Computed values

DFT-r2SCAN predicts that a self-trapped hole center in the peroxide configuration (q = +2) in a low-density (5.24 g/cm³) a-InGaZnO4 model (located within a few Å of an O atom contributing to the VBM, whose bonds were originally 1.83 and 1.90 Å to Zn and 2.11 Å to In) (remark: a learned potential made the glass; not checked against measurements, and a related check on crystals missed; one site in one model; the holes would rather be in the valence band) has a transition level below conduction band (+2/0) of 1.93 eV and a transition level above valence band (+2/0) of -0.53 eV.
TASK predicts that D023 Al3Zr (space group I4/mmm) (D023 structure) (remark: not checked against measurements) has a ballistic conductance per area (across the (001) plane) of 0.293 ×10¹⁵ S/m², a ballistic conductance per area (across the (100) plane) of 0.422 ×10¹⁵ S/m², a ballistic conductance per area (across the (110) plane) of 0.421 ×10¹⁵ S/m², a ballistic conductance per area (across the (101) plane) of 0.420 ×10¹⁵ S/m², a ballistic conductance per area (across the (111) plane) of 0.418 ×10¹⁵ S/m² and a ballistic conductance per area (mean over all planes) of 0.384 ×10¹⁵ S/m².
DFT-r2SCAN gives W2B (space group I4/mcm) (r2SCAN structure) (remark: the lattice has imaginary phonons at 295 K in one or more functionals) a ballistic conductance per area (across the (001) plane) of 0.964 ×10¹⁵ S/m², a ballistic conductance per area (across the (100) plane) of 0.825 ×10¹⁵ S/m², a ballistic conductance per area (across the (110) plane) of 0.866 ×10¹⁵ S/m², a ballistic conductance per area (across the (101) plane) of 0.917 ×10¹⁵ S/m² and a ballistic conductance per area (across the (111) plane) of 0.904 ×10¹⁵ S/m².
DFT-r2SCAN predicts that a free-standing 0.49 nm diameter [0001] nanowire of Ru (space group P63/mmc) (6 atoms per repeat) (remark: magnetic here, unlike the bulk, perhaps spuriously) has a density of states at the Fermi level of 0.813 states/(eV atom).